First-principles data

At the LDA level, a neutral Sb vacancy (3-fold site) in a sheet of Sb2Se3 (30-atom cell) (remark: doubtful) shows a work function of 5.53 eV.
At the PBE+D3(BJ) level, the (100) surface of In2GaP3 (Imm2) (6.0 Å film) shows an IP of 5.08 eV.
According to PBE, the ordered In0.6Ga0.4As (010) surface (No. 8) (8.5 Å slab) has a conduction band minimum below the vacuum level of 4.03 eV.
According to rVV10, the ScHf3 (10-10) surface (No. 194) (11.1 Å slab) has a work function of 3.81 eV.
According to PBE, a substitutional vanadium impurity at the silicon site (site 3 of 3) in Sn2Si3CGe4 (No. 44) (site fraction 1/9) has an a of 3.830 Å, a lattice constant b of 4.006 Å, a lattice constant c of 28.83 Å, an average distance from the dopant site to its 4 nearest neighbors of 2.435 Å and a volume change per atom of 0.517 %.
According to PBEsol, W3NbC3 (No. 8) has a N(E) within ~0.4 eV of EF of 0.349 states/eV per atom.
At the r2SCAN level, Ba2ZrSnO6 (No. 123) shows a cell volume per atom of 14.5 A^3/atom.
According to LDA, the TiNbGa2 (110) surface (No. 47) (11.4 Å slab) has a work function of 4.78 eV.
At the PBE+D3(BJ) level, SnNbVS6 (No. 8) shows an a of 12.76 Å, a lattice constant b of 3.406 Å, a lattice constant c of 8.215 Å, a density of 4.362 g/cm^3, an average distance from each atom to its closest neighbor of 2.423 Å and a cell angle beta (conventional cell) of 104.0 deg.
According to GFN1-xTB (tight binding), SiGe (P-6m2) has a computed max. energy gap near EF of 0.260 eV and a computed energy gap between occupied and unoccupied states of 0.260 eV. In the lab, Si0.5Ge0.5 (alloy, amorphous) shows an optical gap of 1.43 eV (film, hydrogenated a-Si,Ge:H, about 50 at.% Ge, magnetron sputtered, Tauc plot).
According to mBJ, Cu_{i} (q = 0) in Pb3S2Se (No. 139) (30-site supercell) has a computed max. energy gap near EF of 0.985 eV and a computed energy gap between occupied and unoccupied states of 0.000 eV.
At the PBE level, 4H-gold shows a N(E) within ~0.4 eV of EF of 0.296 states/eV per atom.
According to AM05, a neutral Ge vacancy (site 3 of 3) in SnGe3Si2N8 (Pm) (28-atom cell, from the pure elements) (remark: doubtful: it includes the strain energy of another functional's geometry) has an E_f of 8.90 eV.
According to HSE06, the (110) surface plane of galena (lead(II) sulfide) (10.6 Å slab) has a conduction band minimum below the vacuum level of 4.16 eV. Measurements on PbS (Fm-3m) find an electron affinity of 4.6 eV (300 K).
According to r2SCAN, the (100) surface of CaPd2As2 (I4/mmm) (8.6 Å film) (remark: doubtful: it includes the strain energy of another functional's geometry) has a specific surface energy of 0.88 J/m2.
According to LDA, Se_{Ge} (q = 0) (site 3 of 4) in SnGe4SeTe4 (No. 8) (30-atom cell, chemical potentials of the pure elements) (remark: doubtful: it includes the strain energy of another functional's geometry) has an E_f of 0.98 eV.